DFT results

Within RPBE//rev-vdW-DF2, the reaction (CH3)2NNH2* → N(CH3)2* + NH2* on Ru(0001) precovered with 1.9 (MeCp) per nm² (1.59 nm² cell) (remark: the clean surface's cell may differ in width) is found to have a TS energy shift, covered minus clean surface, gas-referenced of 0.68 eV.